Compound, Space group, Method, Remark, Calculated least direct gap [eV]
YSmRb₂Se₄, "P2/m, #10", r²SCAN+rVV10, 4f levels left out, 2.22